Simulation summary

Q: What does r2SCAN give for the rhombohedral CrSi₁₂As₆ (101̄1) surface (No. 148)?
A: The γ_surf is 0.52 J/m2.

Task: estimate the r²SCAN+U result for tetragonal CmVO₄ (No. 88).
Answer: density ρ 7.93 g/cm^3 and energy relative to competing phases 14 meV per atom